{"compound": "BaGdTe2I", "space_group": "Pnma", "method": "r²SCAN+rVV10", "ΔHf [eV per atom]": -1.79}
{"compound": "EuNbO3", "space_group": "Pm-3m", "method": "DFT-PBE", "compression modulus [GPa]": 177}
{"compound": "RbCoGe2O6", "space_group": "R3", "method": "r²SCAN+rVV10", "modulus of rigidity [GPa]": 41, "Young's modulus E [GPa]": 104}
{"compound": "Ta3Co2Be", "space_group": "Fd-3m", "method": "DFT-r2SCAN", "mean atomic volume [Å³/atom]": 13.7}